{"formula": "Ni7AuSn8", "sg": "P-3m1", "xc": "revTPSS", "DOS near E_F (about ±0.4 eV) [states/eV per atom]": 0.477}
{"formula": "CoAg6Al", "sg": "P4/mmm", "case": "+0.75% (001) biaxial strain", "xc": "TM", "DOS near E_F (about ±0.4 eV) [states/eV per atom]": 0.392, "maximum site-projected spin moment [μ_B]": 1.841}
{"formula": "Sr4In3AuN4", "sg": "I4mm", "case": "-1.5% (001) biaxial strain", "xc": "HSE06 hybrid DFT", "DOS near E_F (about ±0.4 eV) [states/eV per atom]": 0.180}
{"formula": "Mg4TeSeS10", "sg": "P-1", "case": "at 2 GPa", "xc": "PBEsol+D3(BJ)", "DOS near E_F (about ±0.4 eV) [states/eV per atom]": 0.239}
{"formula": "Ti6N6TeS2", "sg": "P-31m", "xc": "AM05", "DOS near E_F (about ±0.4 eV) [states/eV per atom]": 0.186}
{"formula": "Zr4MoGa", "sg": "P4/mcc", "xc": "DFT-LDA", "DOS near E_F (about ±0.4 eV) [states/eV per atom]": 1.087}
{"formula": "Sc2W2BC2", "sg": "P1", "case": "+1.6% (001) biaxial strain", "xc": "r2SCAN+SOC", "DOS near E_F (about ±0.4 eV) [states/eV per atom]": 0.410}
{"formula": "SrCa2Cu9", "sg": "R-3m", "case": "-3% biaxial strain parallel to (0001), zero out-of-plane strain", "xc": "WC", "DOS near E_F (about ±0.4 eV) [states/eV per atom]": 0.441}